First-principles data

Hf₀.₅Zr₀.₅O₂:Ba (Pca2₁, 3.12% cation-site substitution, 1.56% of O sites vacant for charge balance), (001) film, +2% epitaxial strain, one Zr₁₆Hf₁₅BaO₆₃ SQS supercell by r²SCAN+rVV10 => mean bond length at Ba sites 2.616 angstrom